DFT results

Compound & System & Method & Remark & Result \\
\hline
Gd-doped wurtzite GaN with Gd on 41.7% of cation sites & cell and ions relaxed to zero stress, single Ga$_{28}$Gd$_{20}$N$_{48}$ SQS cell & HSE06 on r2SCAN+rVV10 geometries & this method missed its lab check; 4f levels left out & calculated E$_{gap}$ (counting any defect levels) 2.71 eV \\
monoclinic ZrO$_{2}$ of space group P21/c doped with Y (12.5% of cation sites) and Ti (6.25% of cation sites), compensated by vacancies on 3.12% of O sites & cell and ions relaxed to zero stress, single Zr$_{26}$Y$_{4}$Ti$_{2}$O$_{62}$ SQS cell & HSE06 on r2SCAN+rVV10 geometries & not checked against measurements & calculated E$_{gap}$ (counting any defect levels) 4.62 eV \\
polar Pca2₁ Hf$_{0.5}$Zr$_{0.5}$O$_{2}$ containing Sc on 6.25% of cation sites together with compensating O-site vacancies on 1.56% of O sites & in-plane lattice fixed to the polar phase's (111) plane at +3% biaxial strain, most stable orientation of this phase, one Hf$_{15}$Zr$_{15}$Sc$_{2}$O$_{63}$ special quasirandom structure & DFT (r2SCAN) & not checked against measurements & calculated E$_{gap}$ (counting any defect levels) 4.04 eV \\
polar orthorhombic (Pca21) ZrO2 with Sc on 6.25% of the cation sites and compensating vacancies on 1.56% of the O sites & (001) film at -2% biaxial strain, one quasi-random Zr30Sc2O63 cell, uniform polarization reversal with the polar and spacer layers swapping roles & HSE06 on r2SCAN+rVV10 geometries & - & calculated E$_{gap}$ (at the transition state) 5.28 eV \\
coherent, periodic (111) multilayer of perovskite-phase SrTiO$_{3}$ and LaScO$_{3}$ & Pc phase at zero stress, repeating sequence of 1 and 1 cation layers & r2SCAN+rVV10 & not checked against measurements & calculated E$_{gap}$ 3.41 eV \\
Ca-doped antipolar orthorhombic Pbca ZrO$_{2}$ with 3.12% Ca on the cation sites and 1.56% charge-compensating O vacancies on the O sites & cell and ions relaxed to zero stress, single Zr$_{31}$CaO$_{63}$ SQS cell & HSE06 on r2SCAN+rVV10 geometries & not checked against measurements & calculated E$_{gap}$ (counting any defect levels) 5.20 eV \\
Mg-substituted, oxygen-deficient TiO$_{2}$ (α-PbO$_{2}$ type, 1 Ti replaced and 1 O removed per 16 f.u.) & most stable configuration found, fully relaxed cell, P1 symmetry & HSE06 on r2SCAN+rVV10 geometries & not checked against measurements; the α-PbO2-type cell's phonons weren't tested & calculated E$_{gap}$ 4.31 eV \\
polar orthorhombic (Pca21) Hf0.5Zr0.5O2 & (011) film at -1% biaxial strain, one quasi-random Hf16Zr16O64 cell & HSE06 on r2SCAN+rVV10 geometries & not checked against measurements & calculated E$_{gap}$ 5.72 eV \\
rock salt AlN with Zn on 16.7% of the cation sites and Ta on 8.33% of the cation sites & stress-free, one quasi-random Al36Zn8Ta4N48 cell & HSE06 on r2SCAN+rVV10 geometries & this method missed its lab check & calculated E$_{gap}$ (counting any defect levels) 2.01 eV \\
Y-doped wurtzite Al$_{0.75}$Sc$_{0.25}$N with Y on 12.5% of cation sites & cell and ions relaxed to zero stress, single Al$_{30}$Sc$_{12}$Y$_{6}$N$_{48}$ SQS cell & hybrid DFT (HSE06) & this method missed its lab check & calculated E$_{gap}$ (counting any defect levels) 4.41 eV \\
layered Ruddlesden-Popper perovskite Ca$_{3}$Hf$_{2}$O$_{7}$ & (001) film at 0% biaxial strain, space group Cmc21 & r2SCAN+rVV10 & not checked against measurements & calculated E$_{gap}$ 5.02 eV \\
In-doped wurtzite AlN with In on 25% of cation sites & cell and ions relaxed to zero stress, single Al$_{36}$In$_{12}$N$_{48}$ SQS cell & hybrid DFT (HSE06) & this method missed its lab check & calculated E$_{gap}$ (counting any defect levels) 3.71 eV \\